HSE06 + spin-orbit coupling run on orthorhombic RuSbP (Pmn21, orthorhombic) finished: undoped carriers of each sign (300 K) = 1.7e+14 per cm³, undoped carriers of each sign (600 K) = 2.1e+17 per cm³, undoped carriers of each sign (900 K) = 3.3e+18 per cm³